First-principles data

DFT-r2SCAN run on HfRh2Yb in #123 finished: nearest-neighbour bond length d(Hf–Rh) = 2.76 Å, nearest-neighbour bond length d(Yb–Rh) = 3.00 Å
DFT-r2SCAN run on LaRh6SiSb3 in P-6m2 finished: bare intraband plasma frequency ħω_p = 3.26 eV, smallest principal Drude plasma energy ħω_p = 3.16 eV, lowest-energy plasmon = 16.67 eV, solar absorptivity of the opaque material = 47 %, visible light transmittance of a 10 nm film = 19 %, width of the hyperbolic frequency range = 0.00 eV
DFT-r2SCAN run on Ag2Ca2Mg in #127 finished: average Bader volume of Ca = 15.6 Å3, average Bader volume of Mg = 19.8 Å3, average Bader volume of Ag = 39.0 Å3
DFT-r2SCAN run on Th2ScAl3 in P63/mmc finished: absorption cross section per particle volume (C_abs/V) for a small sphere immersed in water, 400 to 700 nm = 10 μm²/μm³, absorption cross section per particle volume (C_abs/V) for a small sphere immersed in water, 700 to 1350 nm = 3.2 μm²/μm³
DFT-r2SCAN run on BeS in #136 finished: electron effective mass m_n* (density of states) = 0.74 m_e, effective density of states in the conduction band at 300 K = 1.6e+19 per cm³, energy separation to the next conduction band = 2.27 eV, valence-band hole effective mass = 0.74 m_e, m*_DOS,h = 1.9 m_e, effective density of states in the valence band at 300 K = 6.4e+19 per cm³
DFT-r2SCAN run on Cu3Rh3S8 in R-3m finished: ε″ (interband, 0.5 eV) = 42, ε″ (interband, 0.75 eV) = 18, ε″ (interband, 1 eV) = 7.5, ε″ (interband, 1.25 eV) = 10, ε″ (interband, 1.5 eV) = 11, ε″ (interband, 2 eV) = 11
DFT-r2SCAN run on AgLa6Sn in #139 finished: CIELAB lightness L* = 84, CIELAB a* = 0.00, yellowness (b*) = 4, CIE 1976 a,b chroma = 4
DFT-r2SCAN run on Na10Sn12Yb in #217 finished: Yb 5d orbital occupancy per atom = 1.8, DOS-weighted average of E − E_VBM over occupied Yb 5d states = -3.88 eV, Yb 4f orbital occupancy per atom = 13.8, DOS-weighted average of E − E_VBM over occupied Yb 4f states = -0.03 eV, Sn 5s orbital occupancy per atom = 1.5, DOS-weighted average of E − E_VBM over occupied Sn 5s states = -6.86 eV